DFT results

According to transition-state theory on optB88-vdW//r2SCAN+rVV10, the reaction O-H* + Mo(C6H6)2 → O-Mo(C6H6)(C6H6·H)* on amorphous WO3 with 4.1 OH per nm² (a model of tungsten's native oxide) (1.46 nm² cell, gas at 10 Pa) (remark: r2SCAN+rVV10 missed its lab check on sticking probabilities; a lower path may exist; a spin crossing wasn't calculated; an electron probably moves on adsorption; may be too low, as electrons probably enter the slab's coarsely sampled conduction band; one patch of a glass that a learned potential made; the adsorbed molecule is an ion; the path was followed in a higher electronic state; with estimated vibrations) has a common logarithm of the forward reaction rate coefficient (per second, from the adsorbed state) at 250 °C of 1.5.
According to r2SCAN meta-GGA, substitutional N on the O site in amorphous In-Zn-O (In:Zn = 1:5) (4-fold O site, pre-defect Zn–O distances 1.94/1.94/2.03/2.14 Å) (remark: a learned potential made the glass; not checked against measurements, and a related check on crystals missed; one site in one model; in a larger cell the conduction band may take its electrons) has a reaction energy ΔE for V_O (charge 0) + ½N2 → filled site (charge -1) with EF at the conduction band minimum (negative if favourable) of 1.23 eV and a reaction energy ΔE for V_O (charge +2) + ½N2 → filled site (charge -1) with EF at the conduction band minimum (negative if favourable) of 2.32 eV.
At the r2SCAN on r2SCAN+rVV10 geometries level, a C atom (bonded to O and Mo; one of 5 alike) of intact adsorbed Mo(CO)6 on HfO2(-111) (monoclinic, clean surface) (adsorbate coverage of 0.76 per nm²) shows a ground-state Bader charge of C of 0.94 e, a final-state partial charge on C from Bader analysis, including the charge of the core hole of 0.44 e, an adsorbate Bader electron gain in the core-hole state (overstates charge transfer) of 0.15 and a CLS_max − CLS_min for C 1s over like atoms (initial state) of 0.55 eV.
At the r2SCAN meta-GGA level, vanadium at an interstitial site in 4H-SiC (lowest-energy structure on the migration pathway) (remark: not checked against measurements) shows a relaxation volume in charge state +2 with the Fermi level at the valence band maximum of 10.5 Å3 and a V_rel (q = +2, EF = CBM) of 11.3 Å3.
At the DFT (PBEsol) level, Pca2₁ ZrO2 with 6.25% Ti on the cation sites (Zr30Ti2O64 SQS (one configuration), (001) film strained biaxially by +1%, collective polarization reversal, anions crossing the cation planes, Pbcm-mediated) (remark: the same calculation in r2SCAN+rVV10 missed its lab check; real films switch at far lower fields) shows an intrinsic Ec from the steepest slope of the path (forward) of 13.3 MV/cm and an intrinsic Ec from the steepest slope of the path (backward) of 13.6 MV/cm.
According to RPBE on rescaled r2SCAN geometries, B trapped at a vacancy of Rh in RhAl (space group Pm-3m) (B next to 8 Al and 6 Rh) (remark: not checked against measurements) has a binding energy Eb between the vacancy and the B interstitial (zero-point vibrations omitted, positive if binding is favourable) of 1.17 eV and a trapping energy of interstitial boron at the vacancy (positive if trapping is favourable, including r2SCAN zero-point energy) of 1.25 eV.
According to r2SCAN+rVV10, an unsupported 12-cation-layer (011) slab cleaved from ferroelectric o-ZrO2 (Pca21) (polar along c, 1×2 lateral cell, O²⁻ excess on the positive face and equal deficit on the negative face, each 1 per 76 Å²) (remark: not checked against measurements) has an average bond distance in metal layer 7 counting from the positively polarised surface of 2.149 Å, an average bond distance in metal layer 8 counting from the positively polarised surface of 2.148 Å, an average bond distance in metal layer 9 counting from the positively polarised surface of 2.147 Å, an average bond distance in metal layer 10 counting from the positively polarised surface of 2.144 Å, an average bond distance in metal layer 11 counting from the positively polarised surface of 2.141 Å and an average bond distance in metal layer 12 counting from the positively polarised surface of 2.073 Å.
According to ωB97M-V//PBE0-D3(BJ), the gas-phase reaction Zr(NMe2)3(NEt2) → ZrH(NMe2)3 + EtN=CHMe (remark: not checked against measurements) has a ΔrH(298 K) of 169.5 kJ mol⁻¹, a G(products) − G(reactants) at 298 K and 1 bar of 115 kJ mol⁻¹, a G(products) − G(reactants) at 500 K and 1 bar of 75 kJ mol⁻¹ and a G(products) − G(reactants) at 700 K and 1 bar of 34 kJ mol⁻¹.
At the HSE06 hybrid DFT level, an O vacancy near the interface of SiO2 on relaxed Si0.25Ge0.75(001) (0.1 Å into the Si0.25Ge0.75 from interface 1, total charge 0, reaction: Si-Si + H2 → Si-H + H-Si) (remark: one path at one site in one model; not checked against measurements) shows a saddle-point energy relative to the neutral site and H2 at infinite separation of 2.31 eV and an EFS relative to neutral site + H2(g) of 0.56 eV.
At the rev-vdW-DF2 level, the solid compound Cu4(C3H9O3P)4(O2CCF3)4 (C3H9O3P denotes the species with SMILES COP(OC)OC) (molecular crystal in P-1 with Z = 2 in the primitive cell, ordered approximant of a disordered structure) shows a ⟨Cu–O⟩ of 2.073 Å, a ⟨Cu–P⟩ of 2.133 Å, a closest approach of fluorine and carbon atoms in different molecules of 2.98 Å, a closest approach of fluorine and hydrogen atoms in different molecules of 2.42 Å, a closest approach of oxygen and hydrogen atoms in different molecules of 2.49 Å and a closest approach of copper and fluorine atoms in different molecules of 3.46 Å.
According to LAK on r2SCAN geometries, an O atom (neighbours Zn at 1.95 Å (which has 3 O), Zn at 2.15 Å (4 O), In at 2.18 Å (6 O), Zn at 2.20 Å (4 O); 2.6 Å from the defect) at an O vacancy holding one H (charge 0; as H on metal; the missing O was bonded to 2 In and 2 Zn; nearest metals Zn at 1.9 Å, Zn at 2.1 Å, In at 2.1 Å, In at 2.3 Å and In at 3.7 Å) in amorphous In-Ga-Zn oxide (In:Ga:Zn = 5:1:6) (remark: not checked against measurements; a learned potential made the glass; this form is never the stable one in HSE06) has a Fermi contact coupling A_iso of ¹⁷O of -28.8 MHz, a principal ¹⁷O hyperfine coupling constant of smallest magnitude of -17.1 MHz, a principal value of A(¹⁷O) with the second-largest magnitude of -17.2 MHz and a ¹⁷O hyperfine tensor eigenvalue of greatest magnitude of -52.1 MHz.
According to ωB97M-V/SMD//B3LYP-D4, the intermediate in the aqueous cleavage of the Al-O bond of AlF2(H2O)-OAl(OH)2(H2O) (a cluster model of Al2O3) by HF with H3O⁺ (3 further explicit waters, etchant at 1 mol/L, its parts already together, a path on which the metal first binds the new group; at this point: with the bond whole and a new group other than water on the metal) has a Wiberg index of the scissile Al–O bond to the leaving group of 0.47, an IAO charge on the central Al atom of 1.69 e and an IAO partial charge of the leaving oxygen atom of -0.91 e.
At the HSE06 on r2SCAN geometries level, an O atom (bonded to 1 In, 1 Ga and 2 Zn; 3.43 Å from the defect) at interstitial H (charge -1; as a hydroxyl; nearest metals Ga at 2.5 Å, Zn at 2.5 Å, In at 2.6 Å, In at 2.6 Å and Zn at 3.3 Å) in a-InGaZnO4 cooled at a rate of 3 × 10¹² K/s (remark: such values missed their lab check; a learned potential made the glass; it may ionize in a larger cell; metals trap two of the electrons, and in HSE06 such forms are almost never as stable as charge +1) shows a NQCC C_Q for ¹⁷O of -3.16 MHz.
At the PBEsol + dilute-defect thermodynamics level, VSi2 (space group P6222) (0.2 at.% excess Si) (remark: the same calculation in r2SCAN missed its lab check on diffusion in compounds) shows an effective activation energy of Si vacancy diffusion along the c axis at 300 °C (formation + migration) of 3.99 eV, a Q_eff (Si interstitial, ∥ c, 300 °C), formation plus migration of 4.40 eV and a Q_eff (V interstitial, ∥ c, 300 °C), formation plus migration of 8.97 eV.
At the RPBE//r2SCAN+rVV10 level, the reaction SiH3Cl(g) → SiH3* + Cl* (dissociative adsorption) at two neighbouring rebonded atoms at a step's foot (bare Si and bare Si) on stepped Si(001)-(2×1) with rebonded SB steps, H-terminated except at the reaction site (surface supercell of 4.73 nm²) (remark: r2SCAN+rVV10 missed its lab check on barriers) shows an activation energy from the adsorbed state of 0.18 eV, a relative energy of the transition state (zero = separated reactants) of 0.34 eV, a backward reaction barrier of 2.40 eV and an overall reaction barrier, maximum energy rise from any state to a subsequent state of 0.34 eV.
At the r2SCAN+rVV10 level, monoclinic Hf0.5Zr0.5O2, space group P21/c, anion-doped with nitrogen (6.25% of anion sites) and containing 3.12% compensating oxygen vacancies (σ = 0, single SQS configuration, Hf16Zr16O58N4) shows a N effective coordination number of 3.9 and a mean bond length around N of 2.135 Å.